Simulation summary

the one-electron aqueous reduction converting [WO2F3(H2O)]⁻ into [WOF3(OH)2]²⁻ was studied in r²SCAN-D4/SMD//B3LYP-D4 with no outer waters and a literature proton hydration energy (remark: the same calculation in ωB97M-V/SMD missed its lab check; the method's mean absolute error on like measurements is 0.26 V), where its E°_red (vs. SHE) equals -1.36 V.
Within ωB97M-V/SMD//B3LYP-D4 with 12 explicit outer waters, the one-electron aqueous reduction converting [MoOF(OH)3(H2O)]⁻ into [MoF(OH)5]²⁻ (remark: the method's mean absolute error on like measurements is 0.19 V) is found to have an E°_red (vs. SHE) of -0.85 V.
Within ωB97M-V/SMD//B3LYP-D4 with no outer waters, the aqueous half-reaction [GeF(OH)4]⁻ + 2 H⁺ + 2 e⁻ ⇌ [GeF(OH)2]⁻ + 2 H2O (remark: this method missed its lab check; the method's mean absolute error on like measurements is 0.49 V) is found to have an E°_red (vs. SHE) of -0.13 V.
Within ωB97M-V/SMD//B3LYP-D4 with no outer waters and a literature proton hydration energy, the electrode reaction [Cu(H2PO2)(H2O)5]⁺ + e⁻ ⇄ [Cu(H2PO2)(H2O)2] + 3H2O (aqueous) (ligand, in any protonation state: hypophosphite) (remark: this method missed its lab check; the method's mean absolute error on like measurements is 0.49 V) is found to have an E°_red (vs. SHE) of 0.60 V.
the aqueous reduction reaction [PtCl(OH)5]²⁻ + 2 H⁺ + 2 e⁻ ⟶ [PtCl(OH)3]²⁻ + 2 H2O was studied in r²SCAN-D4/SMD//B3LYP-D4 with 12 explicit outer waters (remark: the method's mean absolute error on like measurements is 0.30 V), where its E°_red (vs. SHE) equals 0.62 V.
the aqueous half-reaction [VO2F(OH)]⁻ + H2O + H⁺ + e⁻ ⇌ [VOF(OH)2(H2O)]⁻ was studied in r²SCAN-D4/SMD//B3LYP-D4 with no outer waters (remark: the same calculation in ωB97M-V/SMD missed its lab check; the method's mean absolute error on like measurements is 0.26 V), where its E°_red (vs. SHE) equals -0.22 V.
Within PBE0-D3(BJ)/SMD//B3LYP-D4 with 12 explicit outer waters, the cathodic reaction of [Sn(C6H4O2)(OH)3(H2O)]⁻ with 2 H⁺ and 2 e⁻ to give [Sn(C6H4O2)(OH)]⁻ and 3 H2O in aqueous media (ligand, in any protonation state: catecholate) (remark: the method's mean absolute error on like measurements is 0.19 V) is found to have an E°_red (vs. SHE) of 0.15 V.
Within PBE0-D3(BJ)/SMD//B3LYP-D4 with no outer waters and a literature proton hydration energy, the aqueous half-reaction [TiF(OH)3(H2O)2] + e⁻ ⇌ [TiF(OH)3(H2O)2]⁻ (remark: the same calculation in ωB97M-V/SMD missed its lab check; the method's mean absolute error on like measurements is 0.38 V) is found to have an E°_red (vs. SHE) of -1.17 V.
Within PBE0-D3(BJ)/SMD//B3LYP-D4 with 12 explicit outer waters, the aqueous half-reaction [SnCl2(H2O)4]²⁺ + 2 e⁻ ⇌ [SnCl2(H2O)] + 3 H2O (remark: the method's mean absolute error on like measurements is 0.19 V) is found to have an E°_red (vs. SHE) of 0.37 V.
the [WOF4(OH)]⁻/[WOF4(OH)]²⁻ redox couple in water was studied in PBE0-D3(BJ)/SMD//B3LYP-D4 with no outer waters and a literature proton hydration energy (remark: the same calculation in ωB97M-V/SMD missed its lab check; the method's mean absolute error on like measurements is 0.38 V), where its E°_red (vs. SHE) equals -0.77 V.
Within LC-ωPBE-D3(BJ)/SMD//B3LYP-D4 with no outer waters and a literature proton hydration energy, the single-electron reduction [MoO2F(OH)(H2O)2] → [MoOF(OH)3(H2O)]⁻ in aqueous solution (remark: the same calculation in ωB97M-V/SMD missed its lab check; the method's mean absolute error on like measurements is 0.44 V) is found to have an E°_red (vs. SHE) of 0.02 V.
the [TiF3(OH)2]⁻/[TiF3(OH)2]²⁻ redox couple in water was studied in ωB97M-V/C-PCM//B3LYP-D4 with no outer waters and a literature proton hydration energy (remark: the same calculation in ωB97M-V/SMD missed its lab check), where its E°_red (vs. SHE) equals -1.36 V.
Within PBE0-D3(BJ)/SMD//B3LYP-D4 with 12 explicit outer waters, the aqueous half-reaction [Cu(C5H10NO2S)(H2O)3]⁺ + e⁻ → [Cu(C5H10NO2S)(H2O)2] + H2O (ligand, in any protonation state: L-methioninate) (remark: the method's mean absolute error on like measurements is 0.19 V) is found to have an E°_red (vs. SHE) of 0.21 V.
Within ωB97M-V/C-PCM//B3LYP-D4 with no outer waters and a literature proton hydration energy, the electrode reaction [Cu(C6H5O)(H2O)5]⁺ + e⁻ ⇄ [Cu(C6H5O)(H2O)] + 4H2O (aqueous) (ligand, in any protonation state: phenolate) (remark: the same calculation in ωB97M-V/SMD missed its lab check) is found to have an E°_red (vs. SHE) of 0.68 V.
Within ωB97M-V/SMD//B3LYP-D4 with no outer waters and a literature proton hydration energy, the aqueous half-reaction [CrF3(H2O)3] + e⁻ ⇌ [CrF3(H2O)2]⁻ + H2O (remark: this method missed its lab check; the method's mean absolute error on like measurements is 0.49 V; a structure keeps a stray imaginary mode) is found to have an E°_red (vs. SHE) of -0.71 V.
Within ωB97M-V/SMD//B3LYP-D4 with 12 explicit outer waters plus a DLPNO-CCSD(T) correction found without them, the aqueous reduction reaction [TeO2(OH)4]²⁻ + 2 H⁺ + 2 e⁻ ⟶ [TeO3]²⁻ + 3 H2O (remark: the method's mean absolute error on like measurements is 0.08 V) is found to have an E°_red (vs. SHE) of 1.06 V.
Within LC-ωPBE-D3(BJ)/SMD//B3LYP-D4 with no outer waters, the cathodic reaction of [GeCl2(OH)3]⁻ with 2 H⁺ and 2 e⁻ to give [GeCl2(OH)]⁻ and 2 H2O in aqueous media (remark: the same calculation in ωB97M-V/SMD missed its lab check; the method's mean absolute error on like measurements is 0.44 V) is found to have an E°_red (vs. SHE) of -0.13 V.
the aqueous half-reaction [Ni(NH3)3(H2O)3]³⁺ + e⁻ ⇌ [Ni(NH3)3(H2O)3]²⁺ was studied in ωB97M-V/SMD//B3LYP-D4 with 12 explicit outer waters (remark: the method's mean absolute error on like measurements is 0.19 V), where its E°_red (vs. SHE) equals 2.11 V.
Within ωB97M-V/SMD//B3LYP-D4 with 12 explicit outer waters, the aqueous half-reaction [Te(OH)6] + 2 e⁻ ⇌ [TeO3]²⁻ + 3 H2O (remark: the method's mean absolute error on like measurements is 0.19 V) is found to have an E°_red (vs. SHE) of 0.43 V.
Within r²SCAN-D4/SMD//B3LYP-D4 with 12 explicit outer waters, the aqueous half-reaction [TeOF2(OH)3]⁻ + 2 H⁺ + 2 e⁻ ⇌ [TeF2(OH)3]⁻ + H2O (remark: the method's mean absolute error on like measurements is 0.30 V) is found to have an E°_red (vs. SHE) of 1.01 V.
Within ωB97M-V/C-PCM//B3LYP-D4 with no outer waters, the aqueous half-reaction [WF5(OH)] + H⁺ + e⁻ ⇌ [WF5(H2O)] (remark: the same calculation in ωB97M-V/SMD missed its lab check) is found to have an E°_red (vs. SHE) of 0.09 V.
Within r²SCAN-D4/SMD//B3LYP-D4 with no outer waters and a literature proton hydration energy, the aqueous half-reaction [TiF3(OH)(H2O)2] + e⁻ ⇌ [TiF3(OH)(H2O)2]⁻ (remark: the same calculation in ωB97M-V/SMD missed its lab check; the method's mean absolute error on like measurements is 0.26 V) is found to have an E°_red (vs. SHE) of -1.35 V.